Computed values

r2SCAN gives V5Mo2Ir (I4/mmm) a bulk modulus of 248 GPa.
r2SCAN+U predicts that Y3Ga3V2O12 (C2/c) has a volume per atom of 11.7 A^3/atom.
r2SCAN gives AlGaZnSc (Pmmm) an occupation n_3d per Sc atom of 2.2, an occupied Sc 3d band centre relative to E_F of -1.89 eV, an occupation n_3d per Zn atom of 9.9, an occupied Zn 3d band centre relative to E_F of -7.52 eV, an occupation n_4s per Ga atom of 1.2 and an occupied Ga 4s band centre relative to E_F of -6.58 eV.
r2SCAN shifted to the HSE06 gap gives Rb2LiLuF6 (Fm-3m) a refractive index n (λ → ∞) of 1.47, an electronic contribution to the dielectric constant of 2.15, an index of refraction at 589 nm of 1.47, a V_d of 110, a lowest photon energy with direct absorption coefficient α_dir ≥ 1 μm⁻¹ of 9.31 eV and a calculated onset–gap separation (E_onset − E_gap) of 0.10 eV.